Computed values

optB86b-vdW on r2SCAN geometries predicts that osmium on the aluminum site in hexagonal Ta2AlC in #194 (remark: not checked against measurements) has a dissolution energy of Os with elemental bulk Os and Al as reference states of 1.17 eV.

RPBE on rescaled r2SCAN geometries gives the bound P–vacancy pair, with the vacancy on the Mo site, in cubic Mo3Al in #223 (11 Mo and 1 Al neighbouring P, after migration of one Al from its own sublattice to that of Mo, energy to create the vacancy included, P supplied by P2 gas, Mo removed to a pure Mo reservoir) (remark: not checked against measurements) a dissolution energy neglecting zero-point vibrations of 0.22 eV and an energy of dissolution (r2SCAN ZPVE included) of 0.24 eV.